Simulation summary

With optB88-vdW//rev-vdW-DF2, we obtain for CH3CH2I* → C2H5* + I* on Ru(0001) with 1.3 hfac ligands per nm² preadsorbed (1.59 nm² cell, hfac: hexafluoroacetylacetonate) (remark: the same calculation in rev-vdW-DF2 missed its lab check on clean surfaces' barriers; further bonds break past the saddle) an intrinsic activation energy of the surface step, from the adsorbed reactant of 0.22 eV and a reverse Ea relative to isolated adsorbed products of 1.60 eV.

Calculations on dissociation of CO from adsorbed Ir(acac)(CO)2, leaving Ir(acac)(CO)* and CO*, on Ir(211) with 2.2 Si per nm² precovered (1.82 nm² cell, acac: acetylacetonate) with rev-vdW-DF2 (remark: this method missed its lab check on clean surfaces' barriers) yield an intrinsic activation energy of the surface step, from the adsorbed reactant of 0.11 eV and a saddle-point energy with respect to the gaseous reactant of -3.28 eV.

Calculations on the reaction Mo(cyclo[C(CH2)CHCHCHCHCH])(PhMe)* → Mo(PhMe)* + cyclo[C(CH2)CHCHCHCHCH]* on Mo(110) with optB88-vdW//rev-vdW-DF2 (remark: the same calculation in rev-vdW-DF2 missed its lab check; an adsorbate's ring lies on the surface, and has nearly left its metal) yield an intrinsic activation energy of the surface step, from the adsorbed reactant of 0.50 eV.